Formula & System & Method & Remark & Ground-state spin multiplicity \\
\hline
gaseous AlMe(OEt)⁻ & anion of: ethoxo(methyl)aluminium & ωB97M-V//ωB97X-D3(BJ) & - & 1 \\
gaseous SnH2Br⁻ & anion of: bromodihydridotin & ωB97M-V//ωB97X-D3(BJ) & - & 1 \\
gaseous TeF⁺ & cation of: tellurium monofluoride & ωB97M-V//ωB97X-D3(BJ) & - & 3 \\
gaseous MoCp(CO)(NO)⁻ & anion of: carbonyl(cyclopentadienyl)(nitrosyl)molybdenum & ωB97M-V//ωB97X-D3(BJ) & - & 2 \\
gaseous Fe(PF3)4 & - & ωB97M-V//PBE0-D3(BJ) & - & 3 \\
gaseous Rh(acac)(CO)⁻ & anion of: (acetylacetonato)(carbonyl)rhodium & ωB97M-V//ωB97X-D3(BJ) & - & 2 \\
gaseous FeH(CO)3⁺ & cation of: tricarbonylhydridoiron & ωB97M-V//ωB97X-D3(BJ) & - & 3 \\
gaseous PtI3⁺ & rearranged, cation of: platinum triiodide & ωB97M-V//ωB97X-D3(BJ) & a ground state's spin is unsure & 3 \\